Q: What does r2SCAN+rVV10 give for a neutral Mo monovacancy in TiMo2TaS8 (P-6m2) (36-atom supercell) (remark: doubtful)?
A: The density of states within about 0.4 eV of the Fermi level is 0.341 states/eV per atom.

Task: estimate the HSE06+D3(BJ) result for a neutral S vacancy (next to 2 Ti and 1 W) in Ti2WMoS8 (Pmm2) (24-atom cell).
Answer: density of states within about 0.4 eV of the Fermi level 0.259 states/eV per atom

Task: estimate the DFT-PBEsol result for a neutral Ga monovacancy (5-fold site) in ordered SrAu2Ga1.5Al0.5 (P-4m2) (30-atom supercell).
Answer: density of states within about 0.4 eV of the Fermi level 0.454 states/eV per atom

Q: What does DFT-HSE06 give for a neutral vanadium monovacancy (site 1 of 2) in ordered Ta0.5Nb2.5VC2 (Pm) (24-atom supercell)?
A: The density of states within about 0.4 eV of the Fermi level is 0.378 states/eV per atom.

Task: estimate the DFT-HSE06 result for Sc5SbTe4 (I4/m).
Answer: density of states within about 0.4 eV of the Fermi level 0.545 states/eV per atom

Q: What does DFT-r2SCAN give for a substitutional Te impurity at the Cl site in Ag2ClF2 (Fddd) (on 1 of 6 sublattice sites)?
A: The density of states within about 0.4 eV of the Fermi level is 0.489 states/eV per atom.

Task: estimate the DFT-HSE06 result for Cd substituting for Al (14-fold site) in Ru2PtAl3 (Cmmm) (1 in 12).
Answer: density of states within about 0.4 eV of the Fermi level 0.244 states/eV per atom

Task: estimate the r2SCAN+SOC result for a neutral Al vacancy (site 2 of 3) in Cu2GaAl3 (P-4m2) (48-atom cell).
Answer: density of states within about 0.4 eV of the Fermi level 0.323 states/eV per atom

Task: estimate the HSEsol result for Ti10NiSnSb4 (C2).
Answer: density of states within about 0.4 eV of the Fermi level 0.602 states/eV per atom

Task: estimate the DFT-PBEsol result for Ag substituting for Ir in Y2IrSi2 (C2/m) (1 in 6).
Answer: density of states within about 0.4 eV of the Fermi level 0.604 states/eV per atom

Task: estimate the DFT-HSE06 result for a substitutional Cd impurity at the Mg site in Mg2Pd5Al (Pbam) (on 1 of 8 sublattice sites).
Answer: density of states within about 0.4 eV of the Fermi level 0.185 states/eV per atom

Task: estimate the DFT (LDA) result for a neutral Zn antisite on the Ca site in Ca2Cu4ZnGe3 (P-4m2) (30-atom supercell).
Answer: density of states within about 0.4 eV of the Fermi level 0.382 states/eV per atom

Q: What does rev-vdW-DF2 give for a substitutional Al impurity at the Sn site in La3Ag4Sn2Ge2 (C2/m) (on 1 of 6 sublattice sites)?
A: The density of states within about 0.4 eV of the Fermi level is 0.339 states/eV per atom.

Q: What does DFT-r2SCAN give for a substitutional Bi impurity at the Sc site (site 2 of 2) in Sc3Hf2ZrN6 (C2/m) (on 1 of 12 sublattice sites)?
A: The density of states within about 0.4 eV of the Fermi level is 0.234 states/eV per atom.

Task: estimate the DFT-PBEsol result for a substitutional Sn impurity at the Ti site (site 2 of 3) in Ti3TaGa2N2 (P3m1) (on 1 of 12 sublattice sites).
Answer: density of states within about 0.4 eV of the Fermi level 0.443 states/eV per atom

Q: What does DFT-PBEsol give for a neutral O monovacancy (next to 1 Fe and 1 Ti) in Sr3TiFe2O9 (P-3m1) (45-atom supercell)?
A: The density of states within about 0.4 eV of the Fermi level is 0.258 states/eV per atom, the spin polarisation near the Fermi level is -33.78 %, the net spin moment of the cell is 20.01 μB and the largest spin moment on one atom is 2.814 μB.